Computed values

B3LYP-D4/C-PCM gives the first transition state in the aqueous oxidation of the Si-C bond of Si(OH)3-CH2SiH3 (a cluster model of SiC or SiCO) by HO2⁻ (3 further explicit waters, etchant at 1 mol/L, multistep oxidation; at this point: Si-O forms) a Si-C distance (bond to the leaving group) of 1.866 Å, a magnitude of the imaginary frequency of 118 cm-1, a Si-O distance (forming bond) of 2.370 Å and an angle between the forming bond and the bond to the leaving group of 79 degrees.
r2SCAN+rVV10 predicts that single Bi atom on free-standing monolayer 1H-WSe2 with a V_WSe6 vacancy complex (one W and its six Se neighbours missing) (remark: this method missed its lab check; the empty opening is metastable) has a binding energy (at its deepest site, against the free atom, positive if bound) of 5.85 eV, an energy relative to bulk Bi (at its deepest site) of -3.31 eV and an energy relative to an adatom on the pristine sheet (at its deepest site) of -5.56 eV.
r2SCAN+rVV10 gives a short-circuited W(110)/Hf0.5Zr0.5O2(001)/W(110) capacitor with a polar Pca2_1 film (8 cation planes thick, ordered alloy, bcc W strained to fit the film, abrupt single-domain model, polarization counted from cubic fluorite, with Nb in place of all the outermost cations and 1/2 O added for each outermost cation at its top interface, polarized toward the top interface, at the interface that the polarization points away from) (remark: not checked against measurements) an areal density of contacts from the film's Hf to the electrode's W of 15.1 per nm², a shortest length of contacts from the film's Hf to the electrode's W of 2.94 Å and a mean length of contacts from the film's Hf to the electrode's W of 3.52 Å.
r2SCAN molecular dynamics gives a recoiling C atom in SiC (F-43m) (bonded to 4 Si, 184-atom cell at 0 K, kicked along [0.75 0.4 1], 54° from pointing at a bonded neighbour, on a line that passes 1.0 Å from the C atom 2.9 Å ahead) (remark: not checked against measurements; from the kinematics of one head-on collision with a free atom) a minimum H ion energy to give the threshold recoil (for any lasting damage) of 91.0 eV, a minimum He ion energy to give the threshold recoil (for any lasting damage) of 34.7 eV, a minimum B ion energy to give the threshold recoil (for any lasting damage) of 26.1 eV, a minimum F ion energy to give the threshold recoil (for any lasting damage) of 27.4 eV, a minimum Ar ion energy to give the threshold recoil (for any lasting damage) of 36.6 eV and a minimum As ion energy to give the threshold recoil (for any lasting damage) of 54.6 eV.
rev-vdW-DF2 predicts that solid Ru(C5H4Me)(CO)2Cl (molecular crystal, space group P21/c, Z = 4 in the primitive cell) (remark: this method missed its lab check on differences between like compounds; probably too high, as the crystal has no thermal expansion or disorder) has a sublimation entropy at 298 K and 1 bar of 201 J/(mol K).
scalar-relativistic LDA gives a free pair of neutral sulfur and osmium atoms (zero of energy at infinitely separated atoms, lowest electronic state obtained) (remark: not checked against measurements; lacks spin-orbit coupling, which matters here) an interaction energy (1.6 Å apart) of -0.734 eV, an interaction energy (1.8 Å apart) of -4.799 eV and an interaction energy (2 Å apart) of -5.870 eV.
DD-r2SCAN predicts that a H interstitial paired with a vacancy on the Be sublattice in α-beryllium oxide (most stable configuration of each charge state) (remark: not checked against measurements) has a lowest principal value of the elastic dipole (positive if it expands the crystal) (charge -1, Fermi level at the valence band top) of 0.6 eV, a middle principal value of the elastic dipole (positive if it expands the crystal) (charge -1, Fermi level at the valence band top) of 4.8 eV and a highest principal value of the elastic dipole (positive if it expands the crystal) (charge -1, Fermi level at the valence band top) of 7.2 eV.
HSE06 ΔSCF on r2SCAN+rVV10 geometries predicts that a C atom (bonded to 3 H and Al; one of 2 alike) of intact adsorbed AlMe2F on silanol-terminated SiO2 (α-cristobalite, (101) face) with 4.9 single ≡Si–OH sites per nm² (surface concentration Γ = 0.61 nm⁻²) (remark: not checked against measurements) has a core-level C 1s binding-energy shift (relative to C bonded to 3 H and Al in gaseous AlMe2F) of -1.16 eV.
rev-vdW-DF2 predicts that cleavage of hydrogen from surface-bound CH3C, with CH2C and H both staying adsorbed, on NbSi2(10-12) terminated by silicon (remark: the barrier may be too low, as DFT didn't follow the whole path) has a C-H distance in the transition state (breaking bond) of 1.62 Å, a magnitude of the transition state's imaginary frequency (rigid slab) of 752 cm-1, a net Bader charge on the adsorbate in the transition state of -1.61 e and a zero-point correction to the forward barrier of -0.16 eV.
ωB97M-V//ωB97X-D3(BJ) gives the gas-phase ion-pair formation e⁻ + Hf(NHMe)4 → Hf(NHMe)3⁺ + NHMe⁻ + e⁻ (remark: not checked against measurements) a thermochemical threshold energy at 0 K of 9.34 eV.
RPBE ΔSCF on r2SCAN+rVV10 geometries predicts that a C atom (bonded to H, O and C, and to Ru of the surface) of intact adsorbed butanal on Ru(0001) with a quarter monolayer of atomic oxygen adsorbed at hcp hollows in a (2×2) arrangement (surface concentration Γ = 0.99 nm⁻²) (remark: its lab check passed, but had no case like this) has a core-level C 1s binding energy (from the Fermi level, calibrated to one measured line) of 284.57 eV.
r2SCAN+rVV10 predicts that a C atom (bonded to 2 H, N and C) of intact adsorbed HNEtMe on Si(100)-p(2×2) (clean, buckled dimers) (surface concentration Γ = 0.85 nm⁻²) has a bond length C-H of 1.09 Å, a bond length C-N of 1.50 Å, a bond length C-C of 1.51 Å and a height above the adsorbate-free surface's top heavy atom of 1.4 Å.
transition-state theory on rev-vdW-DF2//r2SCAN+rVV10 gives the etch step *NbOCl + *Cl → NbOCl2(g) (the Nb is an adatom, and takes Cl from the terrace) on Nb(110) with a terrace Cl density of 3.3 per nm² (in-plane supercell area: 1.23 nm2) (remark: not checked against measurements; the products lie above the transition state) a log10 of the rate constant of crossing the barrier in s⁻¹ (25 °C) of 4.8, a log10 of the rate constant of crossing the barrier in s⁻¹ (250 °C) of 8.3 and a log10 of the rate constant of crossing the barrier in s⁻¹ (600 °C) of 10.2.
r²SCAN predicts that As on Ga's site in zinc-blende GaAs (F-43m) (in its lowest form at each charge) has a relaxation volume (charge 0) of 11.5 Å³, a slope of the formation energy with tensile biaxial strain in the (001) plane (charge 0) of -59 meV/% and a slope of the formation energy with tensile strain under uniaxial stress along [110] (charge 0) of -29 meV/%.
r2SCAN-D4//PBE0-D3(BJ) predicts that the gas-phase reaction TeMe(NH2) → TeMe + NH2 (remark: not checked against measurements; spin-orbit coupling is treated only roughly) has a bond dissociation enthalpy at 298 K of 203.6 kJ/mol.
r2SCAN+rVV10//rev-vdW-DF2 gives the process Ti(NH2)Cl4(a) → Ti(HCl)(NH)Cl3(a) at the N/Ti-terminated TiN(100) surface (remark: this method puts whole depositions too far uphill) a reaction energy (each species adsorbed separately) of 1.38 eV.
B2GP-PLYP-D3(BJ)//ωB97X-D3(BJ) predicts that the loss of Cl⁻ from CoCl2(PH3) on gas-phase electron attachment to leave neutral CoCl(PH3) (remark: not checked against measurements) has a thermochemical threshold energy at 0 K of -0.49 eV.
r²SCAN predicts that an O vacancy near the interface of HfO2/SiO2 on Si(001) (0.3 Å into the Si from interface 1, the upper (001) face of Si against SiO2, total charge +1, reaction: Si-H-Si → Si-Si + H on a nearby anion) (remark: one path at one site in one model; not checked against measurements) has a forward barrier of 2.21 eV.
PBE0-D3(BJ)//ωB97X-D3(BJ) predicts that the gas-phase dissociation SiMe3F → SiMe3 + F (remark: not checked against measurements) has a bond dissociation energy at 0 K of 6.61 eV.
r2SCAN ΔSCF on r2SCAN+rVV10 geometries gives a Ta atom (in Cl4Ta; bonded to 4 Cl, and to 2 O of the surface) of the adsorbed product of the step O-H* + TaCl5 → O-TaCl4* + HCl on hydroxylated m-HfO2(001) at a bridging OH coverage of 7.6 nm⁻² (surface concentration Γ = 0.95 nm⁻²) (remark: not checked against measurements; the product may have lower forms; less sure for a transition metal in a compound) a core-level Ta 4f7/2 binding-energy shift (relative to Ta bonded to 5 Cl in gaseous TaCl5) of -2.20 eV, an initial-state part of the Ta 4f7/2 shift (relative to Ta bonded to 5 Cl in gaseous TaCl5) of -1.06 eV and a final-state (screening) part of the Ta 4f7/2 shift (relative to Ta bonded to 5 Cl in gaseous TaCl5) of -1.14 eV.
ωB97M-V//ωB97X-D3(BJ) gives the gas-phase dissociative ionization e⁻ + GeHMe → GeH + CH3⁺ + 2 e⁻ (remark: not checked against measurements) a thermochemical threshold energy at 0 K of 12.42 eV.
CCSD(T)//PBE0-D3(BJ) gives the gas-phase reaction BH2(NHtBu) → BH2 + NHtBu (remark: not checked against measurements) a bond dissociation enthalpy at 298 K of 568.4 kJ/mol.
r2SCAN+rVV10 gives Al-doped layered hexagonal Ga0.75Sc0.25N (8.33% of cation sites, layers held flat) (0 GPa, Ga32Sc12Al4N48 quasirandom supercell, single configuration) a lattice constant a of 3.412 Å and a lattice constant c of 4.533 Å.
r²SCAN predicts that Cl at a vacancy trap on the Al sublattice of copper dialuminide (CuAl2) (I4/mcm, no. 140) (Cl with 4 Al and 2 Cu neighbors) (remark: rough, from a coarse k-mesh) has a relaxation volume of 14.2 Å³.